DFT results

GeHfN8Si2Sn2 [Pm, no. 6]
functional: PBEsol+SOC
remark: doubtful: it includes the strain energy of another functional's geometry
mixing energy relative to GeSn3Si2N8 and GeHf3Si2N8 in the Pm structure: -7.956 meV per atom